Calculated properties

unfunctionalized (0001) face of hexagonal La$_2$O$_3$, F atom (bonded to C, and to La of the surface) of intact adsorbed hexafluoroacetylacetone (enol), coverage 0.83 × 10¹⁴ cm⁻² by HSE06 ΔSCF on r2SCAN+rVV10 geometries (remark: its lab check passed, but had no case like this; a little less sure, as it converged slowly) => core-level F 1s binding energy (from the vacuum level of the adsorbate-free surface, calibrated to one measured line) 692.85 eV
Ru(0001), with a quarter layer of O in hcp hollows (2×2), F atom (bonded to S; one of 2 alike) of intact adsorbed SF4, coverage 0.99 per nm² by r2SCAN ΔSCF on r2SCAN+rVV10 geometries (remark: its lab check passed, but had no case like this; at best metastable, as a reacted form is lower; a bond of the surface opens) => core-level F 1s binding energy (from the Fermi level, calibrated to one measured line) 684.82 eV